Simulation summary

When the reaction N-Zr(NMe2)3* + NH3 → N-Zr(NH2)(NMe2)2* + HNMe2 (co-reactant's ligand exchange; following N-H* + Zr(NMe2)4 → N-Zr(NMe2)3* + HNMe2; the grafted Zr is bonded to one NH and one NH2 of the surface) on β-Si3N4(0001) with 6.0 NH2 and 6.0 NH per nm² (1.50 nm² cell) is calculated with transition-state theory on ωB97M-V//r²SCAN+rVV10 (remark: r2SCAN+rVV10 missed its lab check on barriers), the lg(k/s⁻¹), adsorbed state → TS, at 300 °C is 3.0 and the lg(k/s⁻¹), adsorbed state → TS, at 400 °C is 4.3.

We ran transition-state theory on HSE06-D3(BJ)//r²SCAN+rVV10 on the etch step (*Ge)2GeCl2 → the surface without it + GeCl2(g) (GeCl2 leaving; once the site has reacted with 1 HCl) on (2×1)-reconstructed Ge(100) surface with each dimer atom capped by a single H (1.28 nm² cell) (remark: r2SCAN+rVV10 missed its lab check on barriers; the products lie above the transition state; the saddle may be that of another motion) and found that its log10 rate constant for passage through the transition state (s⁻¹, T = 25 °C) is -21.4, its log10 rate constant for passage through the transition state (s⁻¹, T = 250 °C) is -5.9 and its log10 rate constant for passage through the transition state (s⁻¹, T = 600 °C) is 2.4.

When the reaction N2H4(g) → N2H3* + H* (dissociative adsorption; N2H3 goes to the In atom and H to the N atom) at two bonded surface atoms (bare In and bare N) on clean (11-20) surface of InN (1.40 nm² cell) is calculated with transition-state theory on r²SCAN+rVV10 (remark: this method missed its lab check on barriers; a higher saddle may lie on the way), the lg(k/s⁻¹), adsorbed state → TS, at 400 °C is 4.7, the lg(k/s⁻¹), adsorbed state → TS, at 550 °C is 6.4 and the lg(k/s⁻¹), adsorbed state → TS, at 700 °C is 7.5.

When the reaction O-H* + TiI4 → O-TiI3* + HI (first ligand exchange) on hydroxylated anatase TiO2(001), with 4.7 terminal OH per nm² (1.28 nm² cell) is calculated with transition-state theory on rev-vdW-DF2//r²SCAN+rVV10 (remark: r2SCAN+rVV10 missed its lab check on barriers; a lower path may exist; the products lie above the transition state; the saddle may be that of another motion), the common logarithm of the rate constant in s⁻¹ for going from an intermediate over the barrier at 300 °C is 5.7 and the common logarithm of the rate constant in s⁻¹ for going from an intermediate over the barrier at 400 °C is 6.9.

We ran transition-state theory on HSE06-D3(BJ)//r²SCAN+rVV10 with a CCSD(T) cluster correction on the reaction O-SiHCl2* + H2O → O-SiCl2(OH)* + H2 (co-reactant's ligand exchange; following O-H* + SiHCl3 → O-SiHCl2* + HCl; the grafted Si is bonded to one O of the surface) on OH-terminated α-cristobalite SiO2(101) with 4.9 OH nm⁻² as single silanols (1.63 nm² cell) (remark: r2SCAN+rVV10 missed its lab check on barriers) and found that its log10(kf/s⁻¹) at 300 °C starting from the adsorbed pre-reaction complex is -1.9 and its log10(kf/s⁻¹) at 400 °C starting from the adsorbed pre-reaction complex is 0.0.

We ran transition-state theory on r²SCAN+rVV10 on the reaction F* + H* → HF(g) (recombinative desorption) at facing atoms of two dimer rows (Si-F and Si-H) on otherwise H-passivated Si(001)-(2 × 1) surface (2.36 nm² cell) (remark: this method missed its lab check on barriers) and found that its log_10 of the elementary rate constant k in s⁻¹ for passage over the barrier at T = 400 °C is -11.3, its log_10 of the elementary rate constant k in s⁻¹ for passage over the barrier at T = 600 °C is -5.6, its log_10 of the elementary rate constant k in s⁻¹ for passage over the barrier at T = 800 °C is -2.1 and its log_10 of the elementary rate constant k in s⁻¹ for passage over the barrier at T = 1000 °C is 0.4.

We ran transition-state theory on rev-vdW-DF2//r²SCAN+rVV10 on the reaction NH2* → NH* + H* (decomposition of an adsorbed fragment; the group's H moves to a surface C atom that is bonded to its site) at two bonded surface atoms (C-NH2 and bare C) on otherwise H-covered diamond(110) (1.07 nm² cell) (remark: r2SCAN+rVV10 missed its lab check on barriers) and found that its log_10 of the elementary rate constant k in s⁻¹ for passage over the barrier at T = 700 °C is 5.7, its log_10 of the elementary rate constant k in s⁻¹ for passage over the barrier at T = 900 °C is 6.9 and its log_10 of the elementary rate constant k in s⁻¹ for passage over the barrier at T = 1100 °C is 7.8.

When the reaction NH2* + N2H4 → NHNH2* + NH3 (surface group's replacement) on amorphous Si2N2O with 1.7 NH2, 3.4 OH and 3.4 NH per nm² (1.18 nm² cell) is calculated with transition-state theory on rev-vdW-DF2//r²SCAN+rVV10 (remark: not checked against measurements; its edge-sharing tetrahedra may be unusually reactive; one patch of a glass that a learned potential made), the log10(kf/s⁻¹) at 300 °C starting from the adsorbed pre-reaction complex is 1.1 and the log10(kf/s⁻¹) at 400 °C starting from the adsorbed pre-reaction complex is 2.7.